DFT results

compound	theory	remark	formation energy per atom (ΔEf) [eV per atom]
amorphous Si0.65Al0.29Y0.06O0.91N0.61	r²SCAN	a learned potential made the glass	-2.193
amorphous Ge32As18Sb10Te40 (at.%)	r2SCAN+D3	a learned potential made the glass	0.0582